Simulation summary

Formula, Space group, Case, Theory, Remark, Result
bixbyite indium(III) oxide, "Ia-3, no. 206", "missing In atom, lowest-energy configuration for each charge state", DD-r2SCAN, the supercell may bias an open shell's anisotropy; not checked against measurements, lowest eigenvalue of the elastic dipole tensor in charge state 0 (positive for lattice expansion) -3.1 eV; median of the three elastic dipole tensor eigenvalues for the defect with charge 0 (positive when the crystal tends to expand) 4.8 eV; largest eigenvalue of the defect force-dipole tensor at charge 0 (positive when the defect expands the lattice) 7.2 eV
HfO2, Pca21, "F on O's site, in its lowest form at each charge", r2SCAN meta-GGA, not checked against measurements, "lowest eigenvalue of the elastic dipole tensor in charge state +1, with the Fermi level at the VBM (positive for lattice expansion) -3.1 eV; intermediate principal value of the force dipole tensor (elastic dipole, positive for dilation of the crystal) in the +1 charge state, EF at the valence band top 1.4 eV; maximum eigenvalue of the elastic dipole tensor Pij for q = +1 and EF = E_VBM (positive = expansive) 3.1 eV"
cubic carbon, "Fd-3m, no. 227", "interstitial As atom, in the lowest-energy configuration along its migration path", HSE06 hybrid DFT, the same calculation in r2SCAN missed its lab check, "lowest eigenvalue of the elastic dipole tensor in charge state +1, with the Fermi level at the VBM (positive for lattice expansion) 43.1 eV; intermediate principal value of the force dipole tensor (elastic dipole, positive for dilation of the crystal) in the +1 charge state, EF at the valence band top 48.6 eV; maximum eigenvalue of the elastic dipole tensor Pij for q = +1 and EF = E_VBM (positive = expansive) 93.0 eV"
4H-silicon carbide, "P6_3mc, no. 186", "C self-interstitial, lowest-energy configuration for each charge state", HSE06 hybrid DFT, not checked against measurements, "lowest eigenvalue of the elastic dipole tensor in charge state +2, with the Fermi level at the VBM (positive for lattice expansion) 8.6 eV; intermediate principal value of the force dipole tensor (elastic dipole, positive for dilation of the crystal) in the +2 charge state, EF at the valence band top 15.8 eV; maximum eigenvalue of the elastic dipole tensor Pij for q = +2 and EF = E_VBM (positive = expansive) 23.9 eV"
HfZrO4, Pc, "W on Hf's site next to interstitial O, an ordered alloy, in its lowest form at each charge", HSE06 hybrid DFT, the supercell may bias an open shell's anisotropy; not checked against measurements, "lowest eigenvalue of the elastic dipole tensor in charge state -1, with the Fermi level at the VBM (positive for lattice expansion) 3.4 eV; intermediate principal value of the force dipole tensor (elastic dipole, positive for dilation of the crystal) in the -1 charge state, EF at the valence band top 4.8 eV; maximum eigenvalue of the elastic dipole tensor Pij for q = -1 and EF = E_VBM (positive = expansive) 10.6 eV"
diamond cubic Si, Fd-3m, "As on Si's site next to As on Si's site, in its lowest form at each charge", DD-r2SCAN, the pair may not be bound, "lowest eigenvalue of the elastic dipole tensor in charge state +1, with the Fermi level at the VBM (positive for lattice expansion) 0.9 eV; intermediate principal value of the force dipole tensor (elastic dipole, positive for dilation of the crystal) in the +1 charge state, EF at the valence band top 0.9 eV; maximum eigenvalue of the elastic dipole tensor Pij for q = +1 and EF = E_VBM (positive = expansive) 9.9 eV"
α-aluminum oxide, "R-3c, no. 167", "P on the O site, lowest-energy configuration for each charge state", HSE06 hybrid DFT, not checked against measurements, "lowest eigenvalue of the elastic dipole tensor in charge state +1, with the Fermi level at the VBM (positive for lattice expansion) 13.4 eV; intermediate principal value of the force dipole tensor (elastic dipole, positive for dilation of the crystal) in the +1 charge state, EF at the valence band top 25.0 eV; maximum eigenvalue of the elastic dipole tensor Pij for q = +1 and EF = E_VBM (positive = expansive) 39.4 eV"
magnesia, -, "Ni on the Mg site adjacent to a missing Mg atom, in the lowest-energy configuration along its migration path", DFT (PBEsol), a rival form or path lies close; the supercell may bias an open shell's anisotropy; not checked against measurements, "lowest eigenvalue of the elastic dipole tensor in charge state -2, with the Fermi level at the VBM (positive for lattice expansion) 2.2 eV; intermediate principal value of the force dipole tensor (elastic dipole, positive for dilation of the crystal) in the -2 charge state, EF at the valence band top 3.0 eV; maximum eigenvalue of the elastic dipole tensor Pij for q = -2 and EF = E_VBM (positive = expansive) 3.0 eV"
gallium(III) nitride, -, "Ga antisite on the N site, lowest-energy configuration for each charge state", HSE06 hybrid DFT, not checked against measurements, "lowest eigenvalue of the elastic dipole tensor in charge state -1, with the Fermi level at the VBM (positive for lattice expansion) 18.5 eV; intermediate principal value of the force dipole tensor (elastic dipole, positive for dilation of the crystal) in the -1 charge state, EF at the valence band top 25.7 eV; maximum eigenvalue of the elastic dipole tensor Pij for q = -1 and EF = E_VBM (positive = expansive) 30.0 eV"
quartz (silicon dioxide), "P3_221, no. 154", "As on the Si site adjacent to F on the O site, lowest-energy configuration for each charge state", HSE06 hybrid DFT, not checked against measurements, lowest eigenvalue of the elastic dipole tensor in charge state 0 (positive for lattice expansion) 1.0 eV; median of the three elastic dipole tensor eigenvalues for the defect with charge 0 (positive when the crystal tends to expand) 5.3 eV; largest eigenvalue of the defect force-dipole tensor at charge 0 (positive when the defect expands the lattice) 8.9 eV
wurtzite ZnO, P63mc, "Cu on Zn's site next to F on O's site, in its lowest form at each charge", r2SCAN meta-GGA, not checked against measurements, "lowest eigenvalue of the elastic dipole tensor in charge state +1, with the Fermi level at the VBM (positive for lattice expansion) 2.5 eV; intermediate principal value of the force dipole tensor (elastic dipole, positive for dilation of the crystal) in the +1 charge state, EF at the valence band top 6.3 eV; maximum eigenvalue of the elastic dipole tensor Pij for q = +1 and EF = E_VBM (positive = expansive) 7.4 eV"
wurtzite AlN, P63mc, "Na on Al's site, in its lowest form at each charge", DD-r2SCAN, not checked against measurements, lowest eigenvalue of the elastic dipole tensor in charge state 0 (positive for lattice expansion) 12.5 eV; median of the three elastic dipole tensor eigenvalues for the defect with charge 0 (positive when the crystal tends to expand) 13.5 eV; largest eigenvalue of the defect force-dipole tensor at charge 0 (positive when the defect expands the lattice) 13.7 eV
beta-silicon nitride, -, "Mg on the Si site adjacent to a missing N atom, lowest-energy configuration for each charge state", DD-r2SCAN, not checked against measurements, "lowest eigenvalue of the elastic dipole tensor in charge state +1, with the Fermi level at the VBM (positive for lattice expansion) 13.5 eV; intermediate principal value of the force dipole tensor (elastic dipole, positive for dilation of the crystal) in the +1 charge state, EF at the valence band top 15.0 eV; maximum eigenvalue of the elastic dipole tensor Pij for q = +1 and EF = E_VBM (positive = expansive) 24.3 eV"
Si2N2O, Cmc21, "Sb on Si's site, in its lowest form at each charge", HSE06 hybrid DFT, not checked against measurements, "lowest eigenvalue of the elastic dipole tensor in charge state -1, with the Fermi level at the VBM (positive for lattice expansion) 2.6 eV; intermediate principal value of the force dipole tensor (elastic dipole, positive for dilation of the crystal) in the -1 charge state, EF at the valence band top 14.1 eV; maximum eigenvalue of the elastic dipole tensor Pij for q = -1 and EF = E_VBM (positive = expansive) 26.7 eV"
beta-gallium(III) oxide, -, "Sn on the Ga site adjacent to a missing Ga atom, lowest-energy configuration for each charge state", r2SCAN meta-GGA, not checked against measurements, "lowest eigenvalue of the elastic dipole tensor in charge state -2, with the Fermi level at the VBM (positive for lattice expansion) -1.0 eV; intermediate principal value of the force dipole tensor (elastic dipole, positive for dilation of the crystal) in the -2 charge state, EF at the valence band top 8.0 eV; maximum eigenvalue of the elastic dipole tensor Pij for q = -2 and EF = E_VBM (positive = expansive) 17.5 eV"
ruthenium metal, -, "interstitial N atom, in the lowest-energy configuration along its migration path", r2SCAN meta-GGA, a rival form or path lies close; the same calculation in PBEsol missed its lab check, lowest eigenvalue of the elastic dipole tensor (positive for lattice expansion) 17.0 eV; intermediate principal elastic dipole component (sign convention: positive = expansive) 17.0 eV; largest principal value of the elastic dipole tensor (positive for lattice expansion) 17.2 eV
monoclinic zirconium dioxide, "P2_1/c, no. 14", "Mg on the Zr site adjacent to a missing O atom, lowest-energy configuration for each charge state", r2SCAN meta-GGA, not checked against measurements, lowest eigenvalue of the elastic dipole tensor in charge state 0 (positive for lattice expansion) -7.7 eV; median of the three elastic dipole tensor eigenvalues for the defect with charge 0 (positive when the crystal tends to expand) -1.4 eV; largest eigenvalue of the defect force-dipole tensor at charge 0 (positive when the defect expands the lattice) 0.9 eV
InGaZnO4, P2/m, "vacancy of O next to a vacancy of Zn, with its cations ordered, in its lowest form at each charge", HSE06 hybrid DFT, not checked against measurements, "lowest eigenvalue of the elastic dipole tensor in charge state +2, with the Fermi level at the VBM (positive for lattice expansion) -3.7 eV; intermediate principal value of the force dipole tensor (elastic dipole, positive for dilation of the crystal) in the +2 charge state, EF at the valence band top 4.3 eV; maximum eigenvalue of the elastic dipole tensor Pij for q = +2 and EF = E_VBM (positive = expansive) 11.0 eV"